DFT results

When ordered Ba4AuPTe0.5Se0.5S in No. 6 is calculated with SCAN+rVV10 (remark: doubtful: it includes the strain energy of another functional's geometry), the ΔE_mix vs. Pm Ba4AuPSeS and Pm Ba4AuPTeS is -10.60 meV/atom.